Simulation summary

- ZrO2 in Pca21, no. 29, B replacing Zr (BZr): HSE06 (remark: this charge state isn't settled) distance from the B atom to its nearest neighbour, O (charge +3) 1.35 Å, displacement of the B atom from the lattice site (charge +3) 1.23 Å